First-principles data

Fe(110) was studied in RPBE, where its ε_d − E_F of surface-layer Fe equals -0.70 eV.